First-principles data

| Formula | Case | Method | Remark | Result |
|---|---|---|---|---|
| amorphous Al2O3 with 7.2 OH per nm² | reaction O-H* + Ru(tmm)(CO)3 → O-Ru(CO)3(tmm·H)* (Ru(tmm)(CO)3 = tricarbonyl(trimethylenemethane)ruthenium), 1.11 nm² cell, gas at 10 Pa | transition-state theory on rev-vdW-DF2//r²SCAN+rVV10 | this method missed its lab check on sticking probabilities; a lower path may exist; one patch of a glass that a learned potential made; the slab has a lower form; with estimated vibrations | lg(k/s⁻¹) for the reaction starting from the adsorbed state, 250 °C 3.0 |
| a-SiO2 (4.1 OH/nm²) | reaction O-[C5H13O2Si]* + Hf(NMe2)4 → O-Hf(NMe2)3* + [C5H13O2Si]NMe2 (Hf(NMe2)4 = tetrakis(dimethylamido)hafnium) at a full inhibitor layer of trimethoxy(propyl)silane (bound by Si(nPr)(OMe)3 + H* → SiC5H13O2* + CH4O; 2.8 per nm²), 1.45 nm² cell, gas at 10 Pa | transition-state theory on optB88-vdW//r²SCAN+rVV10 | not checked against measurements; one patch of a glass that a learned potential made; the slab has a lower form; with estimated vibrations | lg(k/s⁻¹) for the reaction starting from the adsorbed state, 250 °C -18.3 |
| clean (111) surface of copper | reaction [C5H7O2]* + Hf(OtBu)4 → OtBu* + [C5H7O2]Hf(OtBu)3* (Hf(OtBu)4 = tetrakis(tert-butoxo)hafnium) at a full inhibitor layer of acetylacetone (enol) (bound by Hacac → C5H7O2* + ½ H2; 2.7 per nm²), 1.48 nm² cell, gas at 10 Pa | transition-state theory on rev-vdW-DF2//r²SCAN+rVV10 | not checked against measurements; from a constrained structure, not a true saddle; with estimated vibrations | lg(k/s⁻¹) for the reaction starting from the adsorbed state, 250 °C -0.1 |
| bare C54 TiSi2(001) surface | reaction EtOH → C2H5O* + H* (by C-H scission, with further changes of bonds; EtOH = ethanol), 1.57 nm² cell, gas at 10 Pa | transition-state theory on optB88-vdW//r²SCAN+rVV10 | r2SCAN+rVV10 missed its lab check on sticking probabilities; the slab has a lower form; with estimated vibrations | lg(k/s⁻¹) for the reaction starting from the adsorbed state, 250 °C 1.5 |
| bare W(110) | reaction HfCpCl3 → C5H4Cl3Hf* + H* (by C-H scission; HfCpCl3 = trichloro(cyclopentadienyl)hafnium) at a full inhibitor layer of acetic acid (bound by AcOH → C2H3O2* + ½ H2; 7.4 per nm²), 1.48 nm² cell, gas at 10 Pa | transition-state theory on rev-vdW-DF2//r²SCAN+rVV10 | not checked against measurements; from a constrained structure, not a true saddle; the inhibitors move aside, over an unknown barrier; with estimated vibrations | lg(k/s⁻¹) for the reaction starting from the adsorbed state, 250 °C -40.7 |
| a-HfO2 (6.7 OH/nm²) | reaction HfCp2Cl2 → HfC10H10Cl* + Cl* (HfCp2Cl2 = dichlorobis(cyclopentadienyl)hafnium), 1.19 nm² cell, gas at 10 Pa | transition-state theory on optB88-vdW//r²SCAN+rVV10 | r2SCAN+rVV10 missed its lab check on sticking probabilities; one patch of a glass that a learned potential made; the saddle covers only part of the step; with estimated vibrations | lg(k/s⁻¹) for the reaction starting from the adsorbed state, 250 °C 0.1 |
| clean (0001) surface of ruthenium | reaction Ta(NMe2)5 → Ta(NMe2)4* + NMe2* (Ta(NMe2)5 = pentakis(dimethylamido)tantalum) at a full inhibitor layer of acetic acid (bound by AcOH → C2H3O2* + ½ H2; 7.6 per nm²), 1.57 nm² cell, gas at 10 Pa | transition-state theory on rev-vdW-DF2//r²SCAN+rVV10 | not checked against measurements; a surface atom is drawn up, over an unknown barrier; from a constrained structure, not a true saddle; its electronic state is in doubt; the top may be a constrained point on the way into the layer; with estimated vibrations | lg(k/s⁻¹) for the reaction starting from the adsorbed state, 250 °C -45.1 |
| NiAl (110), bare | reaction [C6H6N]* + Hf(NMe2)4 → NMe2* + [C6H6N]Hf(NMe2)3 (Hf(NMe2)4 = tetrakis(dimethylamido)hafnium) at a full inhibitor layer of aniline (bound by aniline → C6H6N* + ½ H2; 4.3 per nm²), less one molecule per cell,, 0.92 nm² cell, gas at 10 Pa | transition-state theory on optB88-vdW//r²SCAN+rVV10 | not checked against measurements; crowded by its periodic images; from a constrained structure, not a true saddle; with estimated vibrations | lg(k/s⁻¹) for the reaction starting from the adsorbed state, 250 °C -9.0 |
| amorphous Si3N4 with 4.3 NH2 and 4.3 NH per nm² | reaction N-H* + Hf(NMe2)4 → N-Hf(NMe2)3* + HNMe2 (Hf(NMe2)4 = tetrakis(dimethylamido)hafnium) at a full inhibitor layer of butanoic acid (bound by nPrCOOH + NH2* → C4H7O2* + NH3; 4.3 per nm²), 1.16 nm² cell, gas at 10 Pa | transition-state theory on ωB97M-V//r²SCAN+rVV10 | not checked against measurements; from a constrained structure, not a true saddle; its edge-sharing tetrahedra may be unusually reactive; one patch of a glass that a learned potential made; the slab has a lower form; with estimated vibrations | lg(k/s⁻¹) for the reaction starting from the adsorbed state, 250 °C -36.1 |
| a-Ta2O5 (4.7 OH/nm²) | reaction MoCl5 → MoCl4* + Cl* at a full inhibitor layer of aniline (bound by aniline + OH* → C6H6N* + H2O; 3.9 per nm²), 1.27 nm² cell, gas at 10 Pa | transition-state theory on optB88-vdW//r²SCAN+rVV10 | not checked against measurements; from a constrained structure, not a true saddle; its electronic state is in doubt; one patch of a glass that a learned potential made; the adsorbed precursor is ionized, so this holds only at about one per cell; the constraint may raise the top; the slab has a lower form; with estimated vibrations | lg(k/s⁻¹) for the reaction starting from the adsorbed state, 400 °C -4.7 |
| TiN (100), bare | reaction [C4H9S]* + Mo(NtBu)2(NMe2)2 → NMe2* + [C4H9S]Mo(NtBu)2(NMe2) (Mo(NtBu)2(NMe2)2 = bis(tert-butylimido)bis(dimethylamido)molybdenum) at a full inhibitor layer of butanethiol (bound by BuSH → C4H9S* + ½ H2; 5.6 per nm²), less one molecule per cell,, 1.78 nm² cell, gas at 10 Pa | transition-state theory on rev-vdW-DF2//r²SCAN+rVV10 | not checked against measurements; from a constrained structure, not a true saddle; its electronic state is in doubt; the reference layer relaxed to a lower form; with estimated vibrations | lg(k/s⁻¹) for the reaction starting from the adsorbed state, 250 °C -51.1 |
| clean (110) surface of molybdenum | reaction AlEt3 → AlEt2* + Et* (AlEt3 = triethylaluminium) at a full inhibitor layer of butanethiol (bound by BuSH → C4H9S* + ½ H2; 5.9 per nm²), less one molecule per cell,, 1.54 nm² cell, gas at 10 Pa | transition-state theory on rev-vdW-DF2//r²SCAN+rVV10 | not checked against measurements; from a constrained structure, not a true saddle; the inhibitors move aside, over an unknown barrier; the top may be a constrained point on the way into the layer; with estimated vibrations | lg(k/s⁻¹) for the reaction starting from the adsorbed state, 250 °C -20.8 |